First-principles data

Within HSEsol, I6Rb2Th (Fm-3m) is found to have a calculated energy gap of 3.81 eV. Within r2SCAN+U, NiO6PtSr3 (R-3c) is found to have a calculated energy gap of 2.97 eV. Within r²SCAN, BeH4O4Sr (P21) is found to have a calculated energy gap of 5.43 eV. Hg5Al2I2Cl6 (P-1) was studied in HSE06, where its calculated energy gap equals 1.66 eV. LiInSe2 (R-3m) was studied in HSE06, where its calculated energy gap equals 1.64 eV. Measurements on LiInSe2 (Pna21) find a band gap of 2.83 eV (298 K). Within HSE06, BiLa3S6 (P21/m) is found to have a calculated energy gap of 1.74 eV. KAgF2 (I41/amd) was studied in evGW0, where its calculated energy gap equals 4.66 eV. Within HSE06, 2H-Se2W (P63/mmc) is found to have a calculated energy gap of 1.45 eV. In experiments on Se2W (P63/mmc), the band gap is 1.2 eV (n-type). Cu3TiTe2 (R-3m) was studied in HSE06+D3, where its calculated energy gap equals 0.00 eV. TlAuF2 (I4/mcm) was studied in r²SCAN, where its calculated energy gap equals 1.09 eV. Within HSE06, F4LiRu (P21/c) is found to have a calculated energy gap of 2.83 eV. Cu2Na4S3 (Cm) was studied in HSE06, where its calculated energy gap equals 2.78 eV.